Calculations on NaGe26Te27 (space group Fm-3m, no. 225) with HSEsol yield a magnetic moment of 0.00 μB/atom.

With r2SCAN meta-GGA, we obtain for monazite-type NdAsO4 (remark: 4f moments left out) a magnetic moment of 0.00 μB/atom.

With HSEsol, we obtain for Rb8Na16Sb8Se31S (space group Cm, no. 8) a magnetic moment of 0.00 μB/atom.

Calculations on Y2VO5 (space group Pnma, no. 62) with HSE06 hybrid DFT yield a magnetic moment of 0.00 μB/atom.

With r²SCANh, we obtain for Ag4In3Ga(SeO4)8 (space group C2/m, no. 12) a magnetic moment of 0.00 μB/atom.

Calculations on AgV3O8 (space group C2/m) with r²SCAN+rVV10 yield a magnetic moment of 0.00 μB/atom.

With r²SCAN+rVV10, we obtain for Ti3O (space group P-31c) a magnetic moment of 0.00 μB/atom.

With r²SCAN+rVV10, we obtain for Bi13O20 (space group P23, no. 195) a magnetic moment of 0.00 μB/atom.